Computed values

According to rev-vdW-DF2, N2H4 adsorbed on (CH3)3CN-precovered Mo(110) with 2.9 (CH3)3CN per nm² (in-plane cell area 1.75 nm²) has a closest N(ads)–Mo(surf) contact of 2.27 Å, a N–H bond length in the adsorbate of 1.03 Å and a d(N–N) in the adsorbate of 1.45 Å.